* orthorhombic CaZnSiO4 [Pnma]: HSEsol calculated Eg^dir 5.12 eV, volumetric mass density 3.90 g cm⁻³, E_hull (compound itself excluded from the hull) 20 meV per atom
* orthorhombic WMoNi2P4 [Pmmn], slab: large: r²SCAN carbon adsorption energy calculated with the r²SCAN functional 2.00 eV, oxygen adsorption energy calculated with the r²SCAN functional -0.58 eV, r²SCAN adsorption energy difference ΔE_C* − ΔE_O* 2.58 eV
* tetragonal V2NiPt5 [P4/mmm]: r²SCAN modulus of rigidity (G) 112 GPa, Young's modulus (Y) 291 GPa
* hexagonal LaNi6Ge4 [P-6m2]: r²SCAN net magnetic moment μ 0.00 μB/atom
* tetragonal LaCuAs2 [P4/nmm]: r2SCAN+rVV10 average volume per atom 20.6 Å³/atom
* triclinic W2Re3O2N8H5 [P1]: r2SCAN+rVV10 net magnetic moment μ 0.00 μB/atom
* orthorhombic Sr2MnCu2N(130) surface [Cmmm]: r²SCAN specific surface energy 0.81 J/m2
* orthorhombic LiAlSi2N4 [Pmn21]: r²SCAN volumetric mass density 3.14 g cm⁻³, E_hull (compound itself excluded from the hull) 39 meV per atom, E_coh per atom 5.57 eV/atom
* monoclinic RbBa2AgHg2Se2S2F2(010) surface [C2/m]: r²SCAN ionization potential (IP) 2.86 eV
* tetragonal RbVN2 [I-42d]: r2SCAN+rVV10 average volume per atom 16.8 Å³/atom
* cubic lithium pertechnetate (LiTcO4) [F-43m]: r²SCAN volumetric mass density 1.89 g cm⁻³, E_hull (compound itself excluded from the hull) 27 meV per atom, E_coh per atom 4.97 eV/atom
* orthorhombic CdIn2SiN4 [Pmn21]: r²SCAN average volume per atom 13.6 Å³/atom